Compound & Space group & Theory & Energy of mixing from Cu2HgSnSeTe3 and Cu2HgSnSTe3 in the Cm structure [meV/atom] \\
\hline
ordered Cu2HgSnSe0.5S0.5Te3 & Cm & PBEsol & 0.761 \\